First-principles data

When N substituting for O complexed with Si substituting for Hf ($\mathrm{N_{O}}$–$\mathrm{Si_{Hf}}$) in m-hafnium(IV) oxide (charge -1, at a 4-fold site of O, C1 symmetry, local vibrational mode: the highest of 2, mainly a stretch of O-Si) is calculated with r2SCAN meta-GGA (remark: its lab check passed, but had no case like this), the ²⁸Si→³⁰Si isotope shift of the harmonic frequency for the defect's Si atom is -7.5 cm^-1.